Task: estimate the r²SCAN+rVV10 result for the reaction O-[C3H9Si]* + MoO2Cl2 → O-MoOCl2(O[C3H9Si])* at a full inhibitor layer of (dimethylamino)trimethylsilane (bound by SiMe3(NMe2) + H* → SiC3H9* + C2H7N; 3.1 per nm²), less one molecule per cell, on hydroxylated monoclinic HfO2(-111), with 2.3 terminal OH and 2.3 bridging OH per nm² (1.31 nm² cell) (remark: not checked against measurements; the reference layer relaxed to a lower form).
Answer: reaction energy (from the separated reactants to the adsorbed products) -2.11 eV

Task: estimate the RPBE//r²SCAN+rVV10 result for the reaction Y(MeCp)3 → C18H20Y* + H* (by C-H scission, with the H going to the surface's N; Y(MeCp)3 = tris(methylcyclopentadienyl)yttrium) on clean TiN(100) surface (simulation cell cross-section 1.16 nm²) (remark: not checked against measurements).
Answer: reaction energy (from the separated reactants to the adsorbed products) 1.69 eV